DFT results

formula, symmetry, functional, formation energy per atom [eV per atom]
FeNiBeSi2, P3m1, r²SCAN, -0.31
YCuTe2, P3m1, r²SCAN, -1.06